Computed values

- cubic SnLu<sub>3</sub>C in Pm-3m, r2SCAN structure: DFT-r2SCAN product ρλ of resistivity and mean free path (constant mean free path) 20.6 ×10⁻¹⁶ Ω m²
- Laves phase Bi<sub>2</sub>K, r2SCAN structure: DFT-r2SCAN (remark: without dispersion, so weakly bound layers or chains may lie too far apart) product ρλ of resistivity and mean free path (constant mean free path) 14.4 ×10⁻¹⁶ Ω m²
- orthorhombic CoW<sub>3</sub>B<sub>3</sub> in Cmcm, r2SCAN structure, axes a < b < c: LAK product ρλ of resistivity and mean free path (constant mean free path, along a) 17.1 ×10⁻¹⁶ Ω m², product ρλ of resistivity and mean free path (constant mean free path, along b) 25.7 ×10⁻¹⁶ Ω m², product ρλ of resistivity and mean free path (constant mean free path, along c) 13.2 ×10⁻¹⁶ Ω m², product ρλ of resistivity and mean free path (constant mean free path, from the conductivity's mean over directions) 17.3 ×10⁻¹⁶ Ω m²
- Hf2Ag in I4/mmm, r2SCAN structure: r2SCAN with spin–orbit coupling product ρλ of resistivity and mean free path (constant mean free path, along a) 19.6 ×10⁻¹⁶ Ω m², product ρλ of resistivity and mean free path (constant mean free path, along c) 26.4 ×10⁻¹⁶ Ω m², product ρλ of resistivity and mean free path (constant mean free path, from the conductivity's mean over directions) 21.4 ×10⁻¹⁶ Ω m²
- beta-PbLi, r2SCAN structure: LAK (remark: the lattice has imaginary phonons at 295 K in one or more functionals) product ρλ of resistivity and mean free path (constant mean free path) 8.37 ×10⁻¹⁶ Ω m²
- B2 PdLu, r2SCAN structure: DFT-HSE06 product ρλ of resistivity and mean free path (constant mean free path) 8.40 ×10⁻¹⁶ Ω m²
- cubic GaPtLi<sub>2</sub> in F-43m: RPBE (remark: not checked against measurements) product ρλ of resistivity and mean free path (constant mean free path) 9.02 ×10⁻¹⁶ Ω m²
- MgCu2 in Fd-3m: TASK (remark: not checked against measurements) product ρλ of resistivity and mean free path (constant mean free path) 7.92 ×10⁻¹⁶ Ω m²
- Ni2Ta9S6 in P-62m, r2SCAN structure: r2SCAN with spin–orbit coupling product ρλ of resistivity and mean free path (constant mean free path, along a) 147 ×10⁻¹⁶ Ω m², product ρλ of resistivity and mean free path (constant mean free path, along c) 24.3 ×10⁻¹⁶ Ω m², product ρλ of resistivity and mean free path (constant mean free path, from the conductivity's mean over directions) 54.8 ×10⁻¹⁶ Ω m²
- L10 CdPt: DFT-HSE06 (remark: not checked against measurements) product ρλ of resistivity and mean free path (constant mean free path, along a) 14.0 ×10⁻¹⁶ Ω m², product ρλ of resistivity and mean free path (constant mean free path, along c) 9.08 ×10⁻¹⁶ Ω m², product ρλ of resistivity and mean free path (constant mean free path, averaged over directions) 11.8 ×10⁻¹⁶ Ω m²
- half-Heusler BiNiMg in F-43m, r2SCAN structure: DFT-HSE06 product ρλ of resistivity and mean free path (constant mean free path) 11.2 ×10⁻¹⁶ Ω m²
- B2 MgY, r2SCAN structure: DFT-HSE06 product ρλ of resistivity and mean free path (constant mean free path) 12.2 ×10⁻¹⁶ Ω m²
- monoclinic Sr<sub>3</sub>Ge<sub>2</sub>N<sub>2</sub> in P2<sub>1</sub>/m, r2SCAN structure, axes b < a < c: r2SCAN with spin–orbit coupling product ρλ of resistivity and mean free path (constant mean free path, from the conductivity's mean over directions) 50.9 ×10⁻¹⁶ Ω m²
- orthorhombic IrTiSi in Pnma, r2SCAN structure, axes b < a < c: r2SCAN with spin–orbit coupling product ρλ of resistivity and mean free path (constant mean free path, along a) 24.9 ×10⁻¹⁶ Ω m², product ρλ of resistivity and mean free path (constant mean free path, along b) 17.4 ×10⁻¹⁶ Ω m², product ρλ of resistivity and mean free path (constant mean free path, along c) 16.4 ×10⁻¹⁶ Ω m², product ρλ of resistivity and mean free path (constant mean free path, from the conductivity's mean over directions) 18.9 ×10⁻¹⁶ Ω m²
- orthorhombic Os<sub>3</sub>ScB<sub>4</sub> in Cmcm, r2SCAN structure, axes a < c < b: DFT-HSE06 product ρλ of resistivity and mean free path (constant mean free path, along a) 23.3 ×10⁻¹⁶ Ω m², product ρλ of resistivity and mean free path (constant mean free path, along b) 599 ×10⁻¹⁶ Ω m², product ρλ of resistivity and mean free path (constant mean free path, along c) 20.1 ×10⁻¹⁶ Ω m², product ρλ of resistivity and mean free path (constant mean free path, from the conductivity's mean over directions) 31.8 ×10⁻¹⁶ Ω m²
- NiAs-type SnCu: DFT-HSE06 (remark: not checked against measurements) product ρλ of resistivity and mean free path (constant mean free path, along a) 8.66 ×10⁻¹⁶ Ω m², product ρλ of resistivity and mean free path (constant mean free path, along c) 10.2 ×10⁻¹⁶ Ω m², product ρλ of resistivity and mean free path (constant mean free path, averaged over directions) 9.11 ×10⁻¹⁶ Ω m²
- LuPt2B in P6222, r2SCAN structure: LAK product ρλ of resistivity and mean free path (constant mean free path, along a) 64.2 ×10⁻¹⁶ Ω m², product ρλ of resistivity and mean free path (constant mean free path, along c) 53.0 ×10⁻¹⁶ Ω m², product ρλ of resistivity and mean free path (constant mean free path, from the conductivity's mean over directions) 60.0 ×10⁻¹⁶ Ω m²
- tetragonal Rh<sub>2</sub>LaP<sub>2</sub> in P4/nmm, r2SCAN structure: DFT-PBEsol product ρλ of resistivity and mean free path (constant mean free path, along a) 15.2 ×10⁻¹⁶ Ω m², product ρλ of resistivity and mean free path (constant mean free path, along c) 35.0 ×10⁻¹⁶ Ω m², product ρλ of resistivity and mean free path (constant mean free path, from the conductivity's mean over directions) 18.7 ×10⁻¹⁶ Ω m²
- orthorhombic Pt<sub>3</sub>Ta in Pmmn, r2SCAN structure, axes a < c < b: DFT-HSE06 product ρλ of resistivity and mean free path (constant mean free path, along a) 13.6 ×10⁻¹⁶ Ω m², product ρλ of resistivity and mean free path (constant mean free path, along b) 13.4 ×10⁻¹⁶ Ω m², product ρλ of resistivity and mean free path (constant mean free path, along c) 33.3 ×10⁻¹⁶ Ω m², product ρλ of resistivity and mean free path (constant mean free path, from the conductivity's mean over directions) 16.8 ×10⁻¹⁶ Ω m²
- hexagonal Pb<sub>3</sub>NiLu<sub>5</sub> in P6<sub>3</sub>/mcm, r2SCAN structure: DFT-PBEsol product ρλ of resistivity and mean free path (constant mean free path, along a) 28.5 ×10⁻¹⁶ Ω m², product ρλ of resistivity and mean free path (constant mean free path, along c) 15.4 ×10⁻¹⁶ Ω m², product ρλ of resistivity and mean free path (constant mean free path, from the conductivity's mean over directions) 22.2 ×10⁻¹⁶ Ω m²
- orthorhombic trinickel boride (Ni<sub>3</sub>B) in Pnma, r2SCAN structure, axes c < a < b: LAK product ρλ of resistivity and mean free path (constant mean free path, along a) 16.0 ×10⁻¹⁶ Ω m², product ρλ of resistivity and mean free path (constant mean free path, along b) 8.54 ×10⁻¹⁶ Ω m², product ρλ of resistivity and mean free path (constant mean free path, along c) 9.63 ×10⁻¹⁶ Ω m², product ρλ of resistivity and mean free path (constant mean free path, from the conductivity's mean over directions) 10.6 ×10⁻¹⁶ Ω m²
- BaSi in Cmcm, r2SCAN structure, axes c < a < b: LAK product ρλ of resistivity and mean free path (constant mean free path, along a) 139 ×10⁻¹⁶ Ω m², product ρλ of resistivity and mean free path (constant mean free path, along b) 167 ×10⁻¹⁶ Ω m², product ρλ of resistivity and mean free path (constant mean free path, along c) 55.7 ×10⁻¹⁶ Ω m², product ρλ of resistivity and mean free path (constant mean free path, from the conductivity's mean over directions) 96.4 ×10⁻¹⁶ Ω m²
- Cu2Cd Laves phase in P63/mmc, r2SCAN structure: r2SCAN with spin–orbit coupling product ρλ of resistivity and mean free path (constant mean free path, along a) 8.97 ×10⁻¹⁶ Ω m², product ρλ of resistivity and mean free path (constant mean free path, along c) 10.9 ×10⁻¹⁶ Ω m², product ρλ of resistivity and mean free path (constant mean free path, from the conductivity's mean over directions) 9.54 ×10⁻¹⁶ Ω m²
- BaAg in Pnma, r2SCAN structure, axes b < c < a: DFT-HSE06 product ρλ of resistivity and mean free path (constant mean free path, along a) 29.0 ×10⁻¹⁶ Ω m², product ρλ of resistivity and mean free path (constant mean free path, along b) 24.0 ×10⁻¹⁶ Ω m², product ρλ of resistivity and mean free path (constant mean free path, along c) 31.0 ×10⁻¹⁶ Ω m², product ρλ of resistivity and mean free path (constant mean free path, from the conductivity's mean over directions) 27.7 ×10⁻¹⁶ Ω m²
- orthorhombic Ag<sub>2</sub>Ca in Imma, r2SCAN structure, axes a < b < c: r2SCAN with spin–orbit coupling product ρλ of resistivity and mean free path (constant mean free path, along a) 12.2 ×10⁻¹⁶ Ω m², product ρλ of resistivity and mean free path (constant mean free path, along b) 19.5 ×10⁻¹⁶ Ω m², product ρλ of resistivity and mean free path (constant mean free path, along c) 16.1 ×10⁻¹⁶ Ω m², product ρλ of resistivity and mean free path (constant mean free path, from the conductivity's mean over directions) 15.3 ×10⁻¹⁶ Ω m²
- Cu5Sn2S7 in C2, r2SCAN structure, axes b < c < a: DFT-r2SCAN product ρλ of resistivity and mean free path (constant mean free path, from the conductivity's mean over directions) 36.2 ×10⁻¹⁶ Ω m²
- A15 Nb<sub>3</sub>Sb, r2SCAN structure: DFT-r2SCAN product ρλ of resistivity and mean free path (constant mean free path) 31.5 ×10⁻¹⁶ Ω m²
- TaMo2B2 in P4/mbm, r2SCAN structure: r2SCAN with spin–orbit coupling product ρλ of resistivity and mean free path (constant mean free path, along a) 11.0 ×10⁻¹⁶ Ω m², product ρλ of resistivity and mean free path (constant mean free path, along c) 14.2 ×10⁻¹⁶ Ω m², product ρλ of resistivity and mean free path (constant mean free path, from the conductivity's mean over directions) 11.9 ×10⁻¹⁶ Ω m²
- fcc metallic silver, r2SCAN structure: DFT-PBEsol product ρλ of resistivity and mean free path (constant mean free path) 8.54 ×10⁻¹⁶ Ω m²
- cubic Pt<sub>2</sub>Sr in Fd-3m, r2SCAN structure: DFT-r2SCAN product ρλ of resistivity and mean free path (constant mean free path) 12.6 ×10⁻¹⁶ Ω m²
- C15 LuRh2 in Fd-3m, r2SCAN structure: DFT-r2SCAN product ρλ of resistivity and mean free path (constant mean free path) 15.2 ×10⁻¹⁶ Ω m²
- hexagonal PdSrAs in P6<sub>3</sub>/mmc, r2SCAN structure: DFT-r2SCAN product ρλ of resistivity and mean free path (constant mean free path, along a) 11.8 ×10⁻¹⁶ Ω m², product ρλ of resistivity and mean free path (constant mean free path, along c) 89.1 ×10⁻¹⁶ Ω m², product ρλ of resistivity and mean free path (constant mean free path, from the conductivity's mean over directions) 16.6 ×10⁻¹⁶ Ω m²